rhombohedral Nb2WV2 (space group R-3m), on the lattice of V2WMn2 by MACE-MPA-0 (machine-learned potential) → c44 49.77 GPa, ν_VRH 0.442, longitudinal wave speed c_L in a polycrystal 6.272 km s⁻¹, transverse acoustic velocity v_T in polycrystalline form 2.017 km s⁻¹, Debye characteristic temperature from elastic data 290.4 K
tetragonal AlGaAu2Sr (space group I-4m2) by MACE-MPA-0 (machine-learned potential) → c44 29.26 GPa, ν_VRH 0.347, longitudinal wave speed c_L in a polycrystal 3.190 km s⁻¹, transverse acoustic velocity v_T in polycrystalline form 1.546 km s⁻¹, Debye characteristic temperature from elastic data 184.1 K
tetragonal CuMn4Hf5 (space group P4/mmm) by PBEsol → c44 42.09 GPa, ν_VRH 0.349, longitudinal wave speed c_L in a polycrystal 4.300 km s⁻¹, transverse acoustic velocity v_T in polycrystalline form 2.069 km s⁻¹, Debye characteristic temperature from elastic data 277.9 K
monoclinic GaTiAg2O4 (space group C2/m) by MACE-MPA-0 (machine-learned potential) → c44 26.98 GPa, Γ-point frequency of the computational cell's topmost phonon branch 611.1 cm-1, ν_VRH 0.332, longitudinal wave speed c_L in a polycrystal 5.383 km s⁻¹, transverse acoustic velocity v_T in polycrystalline form 2.697 km s⁻¹, Debye characteristic temperature from elastic data 386.9 K
rhombohedral ScNaSSe (space group R3m) by SevenNet-0 (machine-learned potential) → c44 18.93 GPa, ν_VRH 0.285, longitudinal wave speed c_L in a polycrystal 4.787 km s⁻¹, transverse acoustic velocity v_T in polycrystalline form 2.626 km s⁻¹, Debye characteristic temperature from elastic data 311.7 K
tetragonal InCu6V (space group P4/mmm) by MACE-MPA-0 (machine-learned potential) (remark: not the ground state) → c44 72.67 GPa, ν_VRH 0.351, longitudinal wave speed c_L in a polycrystal 4.413 km s⁻¹, transverse acoustic velocity v_T in polycrystalline form 2.112 km s⁻¹, Debye characteristic temperature from elastic data 296.9 K
Y4HfPt5 (space group P4/mmm) by MACE-MPA-0 (machine-learned potential) → c44 33.61 GPa, ν_VRH 0.365, longitudinal wave speed c_L in a polycrystal 3.665 km s⁻¹, transverse acoustic velocity v_T in polycrystalline form 1.691 km s⁻¹, Debye characteristic temperature from elastic data 206.1 K
hexagonal Ga3Pd2RhLa3 (space group P-62m) by PET-OMAD-S (machine-learned potential) → c44 26.72 GPa, ν_VRH 0.360, longitudinal wave speed c_L in a polycrystal 3.724 km s⁻¹, transverse acoustic velocity v_T in polycrystalline form 1.743 km s⁻¹, Debye characteristic temperature from elastic data 212.8 K